First-principles data

formula, space group, method, Curie point [K], mean-field ordering temperature [K], T_CW [K], energy span of the magnon dispersion [meV]
trigonal SrAgPdF6, P-31c, r2SCAN, 233, 280, 280, 205
triclinic CuP4O11, P-1, r2SCAN+U, 1.4, 3.6, 3.6, 3.7
monoclinic Pb2Mn3O8, C2/m, r2SCAN+U+rVV10, 8.0, 47, 46, 17
MgV2O2F6, C2, r2SCAN+U, 47, 182, 181, 175